Computed values

When VMo14Cr (P4/mmm, no. 123) is calculated with r2SCAN, the reflectivity at 450 nm is 58 %, the reflectivity at 550 nm is 60 %, the reflectivity at 633 nm is 61 % and the reflectivity at 650 nm is 61 %. When CeAgSb2 (P4/nmm, no. 129) is calculated with r²SCAN+rVV10, the reflectivity at 450 nm is 47 %, the reflectivity at 550 nm is 47 %, the reflectivity at 633 nm is 48 % and the reflectivity at 650 nm is 48 %. We ran r2SCAN on HfSnS2 (R-3m, no. 166) and found that its reflectivity at 450 nm is 30 %, its reflectivity at 550 nm is 49 %, its reflectivity at 633 nm is 48 % and its reflectivity at 650 nm is 49 %. When Y5In2Ga (Pbam, no. 55) is calculated with r2SCAN, the reflectivity at 450 nm is 43 %, the reflectivity at 550 nm is 48 %, the reflectivity at 633 nm is 55 % and the reflectivity at 650 nm is 57 %.